Task: estimate the DFT (PBEsol) result for rhombohedral LaAlO3 (space group R-3c) (at 3 GPa).
Answer: volume strain εV -1.470 %

Q: What does DFT (r2SCAN) give for ordered AlAs0.5P0.5 (space group R-3m)?
A: The elastic modulus C13 is 61.50 GPa, the elastic modulus C33 is 168.7 GPa, the elastic modulus C44 is 59.66 GPa, the direction-averaged Drude plasma frequency is 5.005 eV, the ab-plane unscreened plasma frequency is 5.159 eV and the ωp ∥ c is 4.682 eV.